Computed values

According to PBEsol, orthorhombic Mg$_3$ZnS$_3$O in Amm2, orthorhombic has a highest zone-centre vibration of the computed cell of 527.8 cm⁻¹.
At the AM05 level, the (010) surface of Fe5Ni in Cmmm (7.8 Å film) shows a density of states within about 0.2 eV of the Fermi level of 1.073 states/eV per atom, a spin polarisation near the Fermi level of -11.94 % and a largest spin moment on one atom of 2.756 μB.
At the PBE level, monoclinic AlInP$_2$ in Cm, monoclinic shows a formation energy of -0.42 eV/atom.
At the optB88-vdW level, the (110) facet of monoclinic YNbO$_4$ (4.8 Å thick layer) shows an ionization energy of 6.31 eV.
At the PBEsol level, substitutional silver on the mercury site (AgHg) (site 2 of 5) in triclinic CdHg$_5$Te$_6$ in P1, triclinic (1-in-10 replacement) shows a lattice constant a of 4.472 Å, a lattice constant b of 7.794 Å, a lattice constant c of 11.11 Å, a mean distance from the doped site to its 4 nearest neighbours of 2.801 Å and a change in volume per atom of -1.635 %.
According to rev-vdW-DF2, a neutral aluminum vacancy (VAl) (site 2 of 3) in hexagonal MoAl$_5$ in P6$_3$22, hexagonal (periodic cell with 48 atoms) (remark: doubtful) has a density of states within about 0.4 eV of the Fermi level of 0.281 states/eV per atom.
According to PBE, triclinic CdPd$_7$Si$_4$ in P1, triclinic (short dopant–dopant distance) (remark: doubtful: the cells may differ in a second way, such as a distortion that only some of them made, so their differences needn't come from the stated change) has a density of states within about 0.4 eV of the Fermi level of 0.275 states/eV per atom.
According to PBE, Pt substituting for Ir in HfIr3 in Pm-3m (1 in 24) has a substitution energy of -0.42 eV.
According to PBEsol, a neutral sodium vacancy (VNa) in monoclinic CsNaH$_2$O$_2$ in Pm, monoclinic (periodic cell with 48 atoms) has a net spin moment of the cell of 1 μB and a largest spin moment on one atom of 0.201 μB.
At the SevenNet-0 (machine-learned potential) level, the (110) facet of orthorhombic SnPtS$_4$ in Imma, orthorhombic (10.2 Å thick layer) shows a surface energy of 0.29 J/m2.
According to PET-OMat-S (machine-learned potential), CoAl5 in P2/m has a bulk modulus of 100 GPa.
At the PBE+D3(BJ) level, substitutional scandium on the tungsten site (ScW) (site 4 of 4) in trigonal W$_4$S$_7$Te in P3m1, trigonal (1-in-12 replacement) shows a substitution energy of -0.24 eV.